With HSE06 ΔSCF on r2SCAN+rVV10 geometries, we obtain for an F atom (bonded to Mo, and to Ti of the surface; F-Mo 2.06 Å, F-surface Ti 2.07 Å) of intact adsorbed MoF6 on hydroxylated anatase TiO2(001) at a terminal OH coverage of 4.7 nm⁻² (at a coverage of 0.78/nm²) (remark: not checked against measurements; the real surface's full reconstruction is left out; at best metastable, as a reacted form is lower) a F 1s core-level shift (CLS) from the line of F bound to Mo in gas-phase MoF6 of -2.52 eV.
With HSE06 ΔSCF on r2SCAN+rVV10 geometries, we obtain for an F atom (in F5W; bonded to W, and to Mg of the surface; one of 3 alike) of the adsorbed product of the step WF6 → WF5* + F* on bare MgO(100) surface (at a coverage of 0.71/nm²) (remark: not checked against measurements; the product may have lower forms) a F 1s core-level shift (CLS) from the line of F bound to W in gas-phase WF6 of -4.12 eV.
With RPBE ΔSCF on r2SCAN+rVV10 geometries, we obtain for an F atom (in F4W; bonded to W) of the adsorbed product of the step WF5* → WF4* + F* (earlier: WF6 dissociates at its bond to F) on Al(111) (clean surface) (at a coverage of 0.91/nm²) (remark: not checked against measurements; not fully relaxed in its magnetic state; may be in another magnetic state; the product may have lower forms) a F 1s BE shift (after adding the work function of the surface without adsorbates, reference: F attached to W in WF6 vapor) of -4.75 eV.
With r2SCAN ΔSCF on r2SCAN+rVV10 geometries, we obtain for an F atom (bonded to C; one of 2 alike) of intact adsorbed CF3 on Ir(111), with a quarter layer of O in fcc hollows (2×2) (coverage 0.98 per nm²) (remark: not checked against measurements; a bond of the surface opens) a F 1s BE shift (after adding the work function of the surface without adsorbates, reference: F attached to H in HF vapor) of -1.87 eV, a F 1s BE shift, initial-state part (adsorbate-free surface WF added, reference: F bonded to H in gas-phase HF) of 1.43 eV and a F 1s BE shift due to final-state effects, referenced to F bound to H in HF vapor (WF of the adsorbate-free surface added to the BE) of -3.30 eV.
With r2SCAN ΔSCF on r2SCAN+rVV10 geometries, we obtain for an F atom (bonded to Al of the surface; accepting an H bond from O) of reacted HF (split into F (on Al) and H (on O)) on clean (1-102) face of Al2O3 in the alpha phase (at a coverage of 0.82/nm²) (remark: not checked against measurements; other products may be lower) a F 1s core-level shift (CLS) from the line of F bound to H in gas-phase HF of -4.60 eV, an initial-state component of the F 1s binding energy shift with respect to F bound to H in gaseous HF of -1.92 eV and a final-state relaxation contribution to the F 1s chemical shift from fluorine bonded to hydrogen in the free HF molecule of -2.68 eV.
With HSE06 ΔSCF on r2SCAN+rVV10 geometries, we obtain for an F atom (bonded to 2 Hf of the surface) of reacted NF3 (split into NO (with O from the slab, on O) and 3 × F (on Hf)) on OH-terminated m-HfO2(001) (7.6 bridging OH nm⁻²) (at a coverage of 0.95/nm²) (remark: not checked against measurements; other products may be lower) a F 1s core-level shift (CLS) from the line of F bound to N in gas-phase NF3 of -4.98 eV.
Calculations on a vacant germanium site paired with substitutional fluorine on the oxygen site in α-quartz GeO2 (space group P3121) (charge -3, atom: F with 1 Ge at 1.72 Å, part of the defect) with HSE06 ΔSCF on r2SCAN geometries (remark: such values missed their lab check, which had only other elements; an unsure alignment) yield a F 1s core-level binding energy shift relative to substitutional F on the O site in charge state +1 of -3.96 eV.
Calculations on an F atom (in C2F3; bonded to C; F-C 1.31 Å) of reacted hexafluorobutadiene (split into C2F3 (on N and Si), C2F2 (on N and Si) and F (on Si)) on bare (0001) face of beta-Si3N4 (at a coverage of 0.67/nm²) with HSE06 ΔSCF on r2SCAN+rVV10 geometries (remark: not checked against measurements; the surface is metastable, as it has a lower form; other products may be lower; less sure, as electrons probably drifted into a level that the hole pulls down) yield a F 1s BE shift from gas-phase C4F6 F bonded to C with a 1.35 Å F–C bond of 0.03 eV.
Calculations on an F atom (bonded to Ti of the surface) of reacted ClF3 (split into Cl (on Ti), 2 × F (on Ti) and HF (with H from the slab, with no bond to the surface)) on (111) surface of TiN with a full oxygen overlayer where the next nitrogen layer would lie and hydrogen on every third oxygen atom (at a coverage of 1.08/nm²) with r2SCAN ΔSCF on r2SCAN+rVV10 geometries (remark: not checked against measurements; an idealized termination; other products may be lower) yield a ΔE_B(F 1s) + Φ(adsorbate-free surface), relative to the average over 3 F bonded to Cl in gaseous ClF3 of -5.84 eV, an initial-state part of the F 1s shift (relative to F bonded to Cl in gaseous ClF3, a mean over 3 such atoms, after adding the adsorbate-free surface's work function) of -3.38 eV and a final-state (screening) part of the F 1s shift (relative to F bonded to Cl in gaseous ClF3, a mean over 3 such atoms, after adding the adsorbate-free surface's work function) of -2.46 eV.
Calculations on an F atom (bonded to Ge of the surface) of reacted NF3 (split into FN (on Ge and Si), F (on Si) and F (on Ge)) on bare Si0.5Ge0.5(100), with buckled dimers (p(2×2)) (coverage 0.82 per nm²) with HSE06 ΔSCF on r2SCAN+rVV10 geometries (remark: not checked against measurements; one random arrangement of the alloy; other products may be lower) yield a F 1s core-level shift (CLS) from the line of F bound to N in gas-phase NF3 of -5.71 eV.
With PBEsol ΔSCF on r2SCAN+rVV10 geometries, we obtain for an F atom (bonded to C, and to Al of the surface; F-C 1.50 Å, F-surface Al 1.95 Å) of intact adsorbed hexafluoroacetylacetone (enol) on bare AlN(10-10) surface (at a coverage of 1.08/nm²) (remark: not checked against measurements; at best metastable, as a reacted form is lower) a F 1s XPS chemical shift from F in the 1.32 Å F–C bond of gas-phase hexafluoroacetylacetone (Hhfac) of -1.63 eV.
With r2SCAN ΔSCF on r2SCAN+rVV10 geometries, we obtain for an F atom (bonded to C; one of 6 alike) of intact adsorbed hexafluorobutadiene on p(2×2) asymmetric-dimer reconstruction of clean Si(100) (at a coverage of 0.85/nm²) (remark: not checked against measurements) a F 1s core-level shift vs. the mean of the 6 F atoms bonded to C in gas-phase C4F6 of -3.28 eV, an initial-state F 1s core-level shift vs. F bonded to C in gas-phase C4F6, averaged over 6 such atoms of -1.32 eV and a fluorine 1s shift, final-state (screening) part, relative to F bonded to C in gaseous C4F6, averaged over 6 such atoms of -1.96 eV.
Calculations on an F atom (in F2N; bonded to N; one of 2 alike) of reacted NF3 (split into F2N (on Ge) and F (on Ge)) on Ge(100)-(2×1) with every dimer capped by one OH and one H, the OH groups aligned on one side of the row (at a coverage of 0.78/nm²) with HSE06 ΔSCF on r2SCAN+rVV10 geometries (remark: not checked against measurements; other products may be lower; less sure, as electrons probably drifted into a level that the hole pulls down) yield a F 1s core-level shift (CLS) from the line of F bound to N in gas-phase NF3 of -4.03 eV.
With HSE06 ΔSCF on r2SCAN geometries, we obtain for a fluorine interstitial paired with substitutional boron on the carbon site in 4H-SiC (space group P63mc) (4H polytype, charge +2, on the C site with 4 Si at 1.89 Å, atom: F with 1 B at 1.41 Å and 1 Si at 1.85 Å, part of the defect) (remark: such values missed their lab check, which had only other elements) a F 1s core-level binding energy shift relative to substitutional F on the C site in charge state +1 of 1.72 eV.
With HSE06 ΔSCF on r2SCAN+rVV10 geometries, we obtain for an F atom (in F6Mo; bonded to Mo; accepting an H bond from O; one of 4 alike) of reacted MoF6 (turned into F6MoO (with O from the slab, on Ga)) on GaN(0001) with its top Ga layer fully capped by OH and H2O in a 3:1 ratio (at a coverage of 0.95/nm²) (remark: not checked against measurements; the slab has an unscreened polarization field; the surface is metastable, as it has a lower form; other products may be lower) a F 1s core-level shift (CLS) from the line of F bound to Mo in gas-phase MoF6 of -3.33 eV.
Calculations on an F atom (bonded to In of the surface; one of 2 alike) of reacted SF6 (split into F3S (with no bond to the surface), 2 × F (on In) and F (on P)) on bare InP(110) surface (at a coverage of 0.68/nm²) with r2SCAN ΔSCF on r2SCAN+rVV10 geometries (remark: not checked against measurements; other products may be lower) yield a F 1s core-level shift (CLS) from the line of F bound to S in gas-phase SF6 of -5.91 eV, an initial-state component of the F 1s binding energy shift with respect to F bound to S in gaseous SF6 of -2.76 eV and a final-state relaxation contribution to the F 1s chemical shift from fluorine bonded to sulfur in the free SF6 molecule of -3.15 eV.
With RPBE ΔSCF on r2SCAN+rVV10 geometries, we obtain for an F atom (bonded to W, and to Co of the surface; F-W 1.99 Å, F-surface Co 2.09 Å; one of 2 alike) of intact adsorbed WF6 on Co(0001) (clean surface) (at a coverage of 1.19/nm²) (remark: not checked against measurements; partly dissociated, with a bond stretched by over 18%) a F 1s BE shift (after adding the work function of the surface without adsorbates, reference: F attached to W in WF6 vapor) of -4.36 eV.
With PBEsol ΔSCF on r2SCAN+rVV10 geometries, we obtain for an F atom (in F5W; bonded to W; F-W 1.83 Å; one of 3 alike) of the adsorbed product of the step WF6 → WF5* + F* on bare wurtzite ZnO(10-10) (coverage 0.75 per nm²) (remark: not checked against measurements; the product may have lower forms; less sure, as electrons probably drifted into a level that the hole pulls down) a F 1s core-level shift (CLS) from the line of F bound to W in gas-phase WF6 of -2.43 eV.
With PBEsol ΔSCF on r2SCAN+rVV10 geometries, we obtain for an F atom (bonded to 3 La of the surface) of reacted ClF3 (split into ClF (on La) and 2 × F (on La)) on bare hexagonal La2O3(0001) (coverage 0.83 per nm²) (remark: not checked against measurements; other products may be lower; a little less sure, as it converged slowly) a F 1s core-level shift vs. the mean of the 3 F atoms bonded to Cl in gas-phase ClF3 of -5.01 eV.
With HSE06 ΔSCF on r2SCAN+rVV10 geometries, we obtain for an F atom (in C2F3O2; bonded to C; one of 3 alike) of reacted CF3COOH (split into C2F3O2 (on Cu) and H (on O)) on bare Cu2O(111) surface (at a coverage of 0.81/nm²) (remark: not checked against measurements; another termination may be more stable; the surface is metastable, as it has a lower form; includes a rearrangement of the slab; other products may be lower; less sure, as electrons probably drifted into a level that the hole pulls down) a F 1s core-level shift (CLS) from the line of F bound to C in gas-phase CF3COOH of -1.72 eV.
Calculations on F on O's site next to a vacancy of O in ZrSiO4 (space group I41/amd) (charge +3, atom: F with 2 Zr at 2.11 to 2.22 Å and 2 O at 2.43 to 2.54 Å, part of the defect) with HSE06 ΔSCF on r2SCAN geometries (remark: such values missed their lab check, which had only other elements) yield a F 1s core-level binding energy shift relative to substitutional F on the O site in charge state +1 of -2.71 eV.
Calculations on an F atom (bonded to Ta; F-Ta 1.87 Å; one of 4 alike) of intact adsorbed TaF5 on α-cristobalite SiO2 (101) with silanol number α_OH = 4.9 nm⁻² (single silanols) (at a coverage of 0.61/nm²) with r2SCAN ΔSCF on r2SCAN+rVV10 geometries (remark: not checked against measurements) yield a F 1s core-level shift vs. the mean of the 5 F atoms bonded to Ta in gas-phase TaF5 of -1.50 eV, an initial-state F 1s core-level shift vs. F bonded to Ta in gas-phase TaF5, averaged over 5 such atoms of -0.72 eV and a fluorine 1s shift, final-state (screening) part, relative to F bonded to Ta in gaseous TaF5, averaged over 5 such atoms of -0.78 eV.
Calculations on substitutional fluorine on the oxygen site paired with substitutional calcium on the gallium site in β-Ga2O3 (space group C2/m) (charge 0, on the O site with 3 Ga at 1.84 to 1.94 Å and the Ga site with 6 O at 1.94 to 2.07 Å, atom: F with 2 Ga at 1.91 to 2.15 Å and 1 Ca at 2.25 Å, part of the defect) with PBEsol ΔSCF on r2SCAN geometries (remark: such values missed their lab check, which had only other elements) yield a F 1s core-level binding energy shift relative to substitutional F on the O site in charge state +1 of -0.32 eV.
With r2SCAN ΔSCF on r2SCAN+rVV10 geometries, we obtain for an F atom (bonded to C; F-C 1.35 Å; one of 2 alike) of intact adsorbed hexafluorobutadiene on Cu(111) (clean surface) (at a coverage of 1.14/nm²) (remark: not checked against measurements) a ΔE_B(F 1s) + Φ(adsorbate-free surface), relative to gaseous C4F6 F bonded to C at 1.35 Å of -2.22 eV, an initial-state part of the F 1s shift (relative to F bonded to C in gaseous C4F6, F-C 1.35 Å, after adding the adsorbate-free surface's work function) of 0.42 eV and a final-state (screening) part of the F 1s shift (relative to F bonded to C in gaseous C4F6, F-C 1.35 Å, after adding the adsorbate-free surface's work function) of -2.64 eV.